DFT results

compound & symmetry & system & functional & remark & result \\
\hline
cyclo[CH(SiCl₃)CHCHCHCH](ads) → Cp(ads) + SiCl₃(ads) on Si-terminated ZrSi₂(021), axes c < a < b & - & - & optB88-vdW//rev-vdW-DF2 & the same calculation in rev-vdW-DF2 missed its lab check & E_TS − E_IS, with the adsorbed reactant as initial state 1.58 eV; TS energy vs. gas-phase reactant 0.05 eV \\
wurtzite Al₀.₆₇Sc₀.₃₃N(0001) capacitor with short-circuited Mo(110) electrodes & - & 8 cation planes thick, ordered alloy with zigzag chains of the rarer cation, bcc Mo strained to fit the film, abrupt single-domain model, with 1/3 N removed for each outermost cation at its top interface, at the bottom electrode & RPBE on r²SCAN+rVV10 geometries & the same calculation in r2SCAN+rVV10 missed its lab check; includes any change in the interface's bonding & n-type SBH difference between polarization states (away from minus toward the electrode) -0.37 eV \\
an intermediate of the gas-phase ligand exchange NiCl2 + Al(C2H5)3 → Ni(C2H5)Cl + Al(C2H5)2Cl & - & triplet, with both the old and the new bonds & ωB97X-D3(BJ) & - & Ni–Cl distance (bond broken in the reaction) 2.42 Å; Mayer bond order of the reaction's scissile Ni–Cl bond 0.43; Al–C distance (bond broken in the reaction) 2.07 Å; Mayer bond order of the reaction's scissile Al–C bond 0.65; Ni-C internuclear distance for the bond formed in going from reactants to products 2.19 Å; Mayer bond index of the Ni-C bond that the reaction creates 0.47 \\
the aqueous cleavage of the Si-O bond of Si(OSiH3)2(OH)-OH (a cluster model of SiO2) by water & - & 3 further explicit waters, in pure water, associative path & PBE0-D3(BJ)/SMD//B3LYP-D4 & this method missed its lab check & ΔG of the reactant complex vs. separated reactants (25 °C) 7.2 kJ/mol; Gibbs free energy of the first transition state (Si-O bond formation) relative to the separated reactants at 25 °C 58.6 kJ/mol; Gibbs energy change from the separated reactants to the first intermediate (adduct) at 25 °C 50.1 kJ/mol; free energy of intermediate 2 (an adduct) with respect to the isolated reactants at 25 °C 85.6 kJ/mol; relative Gibbs energy of intermediate 3 (adduct, 25 °C, separated reactants = 0) 52.2 kJ/mol; product-complex free energy at 25 °C, referenced to the free reactants 6.4 kJ/mol \\
SiF₃(NHSiF₃) + H₃PO₄ reaction leading to SiF₃(NH₂) + SiF₃(OP(O)(OH)₂) in an aqueous medium & - & 1 M in pure H2O, no dissociation, no explicit solvent waters & PBE0-D3(BJ)/SMD//B3LYP-D4 & checked against only a few measurements & reaction Gibbs energy Δ_rG at 25 °C -26.3 kJ/mol \\
adsorbate-free GaAs(110) & - & etch step (*As)2(*AsF)GaF → the surface without it + GaF(g) (GaF leaving; once the site has reacted with 1 F2), 1.35 nm² supercell & HSE06-D3(BJ)//r²SCAN+rVV10 & a structure isn't fully relaxed; it's only for a move to another site; its electronic state is in doubt; its k-points omit Γ, so the gap may be too wide; the saddle may be that of another motion & theoretical electronic gap of the thin slab model at the TS geometry, counting surface states 0.39 eV \\
α-GaN & - & F interstitial defect neighboring a Zn-on-Ga substitution, global-minimum configuration found for each charge state & DFT-HSE06 & the pair may not be bound; not checked against measurements & (-2/-1) CTL above the VBM 1.45 eV; pressure coefficient of ε(-1/-2) − E_V -5 meV/GPa; pressure coefficient of E_C − ε(-1/-2) 43 meV/GPa \\
reaction Ni(tmeda)Cl2(g) + 4/7 N2O(g) → Ni(s) + 6/7 tmeda(g) + 2/7 HCN(g) + 4/7 CO(g) + 4/7 N2(g) + 2 HCl(g) & - & tmeda: tetramethylethylenediamine & ωB97M(2) with measured sublimation enthalpies & the same calculation in ωB97M-V missed its lab check & ΔH_r at 298 K 0.76 eV \\
amorphous SiO₂ with a surface F coverage of 4.1 nm⁻² & - & etch step (*O)SiF3 + HF(g) + HF(g) → *OH + HF(g) + SiF4(g) (HF breaking the last Si-O back bond, with a second HF as the proton's relay; once the site has reacted with 2 HF), Si center with bond distances of 1.56, 1.57 and 1.57 Å to F and 1.60 Å to O before reaction, 1.60 Å bond cleaved, 1.45 nm² simulation cell & HSE06-D3(BJ)//r²SCAN+rVV10 with a ωB97M-V cluster correction & r2SCAN+rVV10 missed its lab check on barriers; one patch of a glass that a learned potential made; one site of one small amorphous model; the surface is metastable, as it has a lower form & forward barrier from the adsorbed state 1.38 eV; energy of the transition state with respect to the infinitely separated reactants 0.45 eV; activation energy of the reverse reaction starting from the adsorbed products 0.96 eV \\
bare amorphous Al2O3 & - & surface O atom (bonded to Al, and to C of the adsorbate; 0.6 Å above the adsorbate-free surface's top heavy atom) beside reacted CF2 (split into CF (on Al and O) and F (on Al)), coverage 0.90 per nm² & r²SCAN ΔSCF on r²SCAN+rVV10 geometries & its lab check passed, but had no case like this; one small patch, and a learned potential made the glass; other products may be lower; less sure, as electrons probably drifted into a level that the hole pulls down & BE(O 1s) relative to E_vac of the surface prior to adsorption (single-line experimental calibration) 539.62 eV; O 1s binding energy shift relative to the substrate peak 2.75 eV; relaxation contribution to the O 1s chemical shift with respect to the substrate peak 0.67 eV \\
cubic MgO (magnesium oxide) & Fm3̄m, No. 225 & S-on-O substitution, neutral charge state & r²SCAN + T-matrix & not checked against measurements & lowest resonance frequency in phonon scattering from the phase shifts, including broad resonances 7.0 THz \\
tetragonal HfSiO₄ & I4₁/amd, No. 141 & Si-on-Hf antisite neighboring a Si-on-Hf antisite, charge -1, spin 1/2, about C1 symmetry, nucleus: Hf with 8 O at 2.06 to 2.31 Å, 3.19 Å from the atom with the most spin & r²SCAN on HSE06 geometries & this charge is never the stable one; the isotropic part lacks core polarization & ¹⁷⁷Hf isotropic hyperfine parameter a_iso 1.23 MHz; dipolar ¹⁷⁷Hf hyperfine coupling constant T (A∥ = a_iso + 2T) 0.16 MHz \\